CH3CH2CH3 on Al-terminated Ni2Al3(10-11) by r2SCAN+rVV10//rev-vdW-DF2 (remark: the same calculation in rev-vdW-DF2 missed its lab check on binding energies) → Gibbs free energy change on adsorption (harmonic) at 200 °C and 10 Pa 0.74 eV, Gibbs free energy change on adsorption (harmonic) at 300 °C and 10 Pa 0.94 eV, Gibbs free energy change on adsorption (harmonic) at 400 °C and 10 Pa 1.14 eV
Al(acac)Cl2 adsorbed on Al-terminated NiAl(100), acac: acetylacetonate by RPBE//rev-vdW-DF2 (remark: the same calculation in rev-vdW-DF2 missed its lab check on binding energies; an adsorbate has partly split) → Gibbs free energy change on adsorption (harmonic) at 200 °C and 10 Pa -0.06 eV, Gibbs free energy change on adsorption (harmonic) at 300 °C and 10 Pa 0.26 eV, Gibbs free energy change on adsorption (harmonic) at 400 °C and 10 Pa 0.58 eV
AlF3 adsorbed on Al/Ru-terminated RuAl(110) by optB88-vdW//rev-vdW-DF2 (remark: the same calculation in rev-vdW-DF2 missed its lab check on binding energies) → Gibbs free energy change on adsorption (harmonic) at 200 °C and 10 Pa -0.47 eV, Gibbs free energy change on adsorption (harmonic) at 300 °C and 10 Pa -0.23 eV, Gibbs free energy change on adsorption (harmonic) at 400 °C and 10 Pa 0.01 eV
CH2NH adsorbed on Al/Cu-terminated θ-CuAl2(101) by RPBE//rev-vdW-DF2 (remark: the same calculation in rev-vdW-DF2 missed its lab check on binding energies) → Gibbs free energy change on adsorption (harmonic) at 200 °C and 10 Pa 0.39 eV, Gibbs free energy change on adsorption (harmonic) at 300 °C and 10 Pa 0.67 eV, Gibbs free energy change on adsorption (harmonic) at 400 °C and 10 Pa 0.94 eV
Cu(hfac)2 adsorbed on Al/Cu-terminated η2-CuAl(001) (axes b < c < a), hfac: hexafluoroacetylacetonate by rev-vdW-DF2 (remark: this method missed its lab check on binding energies) → Gibbs free energy change on adsorption (harmonic) at 200 °C and 10 Pa -3.73 eV, Gibbs free energy change on adsorption (harmonic) at 300 °C and 10 Pa -3.41 eV, Gibbs free energy change on adsorption (harmonic) at 400 °C and 10 Pa -3.10 eV